{"formula": "amorphous In2O3", "case": "O atom (bonded to 4 In; 3.56 Å from the defect) at interstitial H (charge -1; as H on metal; nearest metals In at 1.8 Å, In at 2.0 Å, In at 2.8 Å, In at 3.2 Å and In at 3.3 Å)", "xc": "r²SCAN", "remark": "not checked against measurements; a learned potential made the glass; usually not the lowest form at this charge; without the cell's charged background, about 0.2 eV higher per unit of positive charge; with the core hole its sign may differ", "initial-state O 1s binding-energy shift (relative to its element's mean in the defect-free film) [eV]": 0.28, "initial-state O 1s binding-energy shift (relative to the same atom without the defect) [eV]": -0.07}
{"formula": "am-Ga2O3", "case": "O atom (bonded to 3 Ga; 2.64 Å from the defect) at interstitial H (charge -1; as H on metal; nearest metals Ga at 1.6 Å, Ga at 2.3 Å, Ga at 2.6 Å, Ga at 2.7 Å and Ga at 3.1 Å)", "xc": "r²SCAN", "remark": "not checked against measurements; a learned potential made the glass; usually not the lowest form at this charge; includes a lasting rearrangement of the glass; without the cell's charged background, about 0.2 eV higher per unit of positive charge; with the core hole its sign may differ", "initial-state O 1s binding-energy shift (relative to its element's mean in the defect-free film) [eV]": 0.32, "initial-state O 1s binding-energy shift (relative to the same atom without the defect) [eV]": 0.11}